Task: estimate the r2SCAN meta-GGA result for LiPbSbTe3 [Cm].
Answer: net magnetic moment 0.00 μB per atom

Q: What does HSE06 hybrid DFT give for orthorhombic NaCdP [No. 62]?
A: The net magnetic moment is 0.00 μB per atom.

Task: estimate the r²SCAN+U result for rhombohedral ZnNi3O6 [No. 146].
Answer: net magnetic moment 0.20 μB per atom

Task: estimate the r2SCAN meta-GGA result for tetragonal K3Al2F9 [No. 123].
Answer: net magnetic moment 0.00 μB per atom